DFT results

When rhombohedral KGaAl2Br8 (space group R-3, No. 148) is calculated with r2SCAN+rVV10, the electron density of states mass is 0.54 m_e, the effective density of conduction states at 300 K is 1e+19 per cm³, the distance to the next conduction band is 0.49 eV, the hole mass is 3.1 m_e, the hole density of states mass is 8.1 m_e and the effective density of valence states at 300 K is 5.8e+20 per cm³.